Compound; Symmetry; System; Functional; Calculated band gap [eV]
ordered Hf0.5Zr0.5O2; Cmmm; at p = 12 GPa; GW (G0W0 from LDA); 5.66